{"formula": "MgS2O7", "sg": "Cmcm", "xc": "DD-r2SCANH", "excess of the smallest direct bandgap over the fundamental bandgap at the DD-r2SCANH level [eV]": 0.00}
{"formula": "BeLiRbF4", "sg": "P3", "xc": "DD-r2SCANH with spin-orbit coupling", "excess of the smallest direct bandgap over the fundamental bandgap at the DD-r2SCANH level [eV]": 0.00}
{"formula": "Zr3N2Se2Br2", "sg": "P-3m1", "xc": "DD-r2SCANH with spin-orbit coupling", "excess of the smallest direct bandgap over the fundamental bandgap at the DD-r2SCANH level [eV]": 0.94}
{"formula": "tetragonal SnSrO3", "sg": "I4/mcm", "xc": "DD-r2SCANH with spin-orbit coupling", "excess of the smallest direct bandgap over the fundamental bandgap at the DD-r2SCANH level [eV]": 0.03}
{"formula": "SnLiF3", "sg": "R3m", "xc": "DD-r2SCANH with spin-orbit coupling", "excess of the smallest direct bandgap over the fundamental bandgap at the DD-r2SCANH level [eV]": 0.36}
{"formula": "WRaO4", "sg": "I4_1/a", "xc": "DD-r2SCANH with spin-orbit coupling", "excess of the smallest direct bandgap over the fundamental bandgap at the DD-r2SCANH level [eV]": 0.00}
{"formula": "Pt5Li4O12", "sg": "P-1", "xc": "DD-r2SCANH with spin-orbit coupling", "excess of the smallest direct bandgap over the fundamental bandgap at the DD-r2SCANH level [eV]": 0.02}
{"formula": "double perovskite YBa2SbO6", "sg": "Fm-3m", "xc": "DD-r2SCANH with spin-orbit coupling", "excess of the smallest direct bandgap over the fundamental bandgap at the DD-r2SCANH level [eV]": 0.00}